Simulation summary

HfSe3 [P21/m], +1.5% uniaxial strain along [010], other dimensions held by OFR2 -> calculated direct gap Eg,dir 0.838 eV
Ga2Ge2O7 [C2/m], on the lattice of Sc2Ge2O7 by HSE06 -> calculated direct gap Eg,dir 3.468 eV